First-principles data

Mg₂PbF₆ (P-31m, No. 162), neutral F vacancy defect (Vac_F), 27-atom cell, from the pure elements; GGA-PBEsol; formation energy 5.93 eV
In₂AlAsSb₂ (P3m1, No. 156), neutral Al antisite on the Sb site (Al_Sb) (site 3 of 4), 36-atom cell, from the pure elements; PBEsol+D3 (remark: doubtful: it includes the strain energy of another functional's geometry); formation energy 2.22 eV